Computed values

rVV10 run on MnMo2S2Se4 (P3m1) (remark: not the ground state; doubtful: two programs disagree under rVV10) finished: density of electronic states g(E) within roughly 0.2 eV on either side of the Fermi level = 0.349 states/eV per atom, electron spin polarization in an energy window around E_F = 39.39 %, maximum local spin moment = 1.567 μB
GGA-PBEsol run on ZnHgCd2S4 (P-4m2) finished: ΔE_f = -0.56 eV/atom
r2SCAN+rVV10 run on GaV2Ta (P4/mmm) finished: density of electronic states g(E) within roughly 0.2 eV on either side of the Fermi level = 0.723 states/eV per atom, average v_F = 2.669 10⁵ m/s
MACE-MPA-0 (machine-learned potential) run on Hf3Sr2O8 (C2/m), at p = 1.5 GPa finished: V/N = 15.2 A^3/atom